{"compound": "trigonal Mg2CdHgTe4 (magnesium cadmium mercury telluride)", "space_group": "P3m1, no. 156", "system": "Bi dopant on a Hg site, 1 of 4 replaced", "method": "r²SCAN", "unit-cell edge length a [Å]": 4.637, "unit-cell edge length c [Å]": 15.19, "mean dopant–neighbour distance over the 4 closest atoms [Å]": 3.105, "relative change in mean atomic volume [%]": 2.119}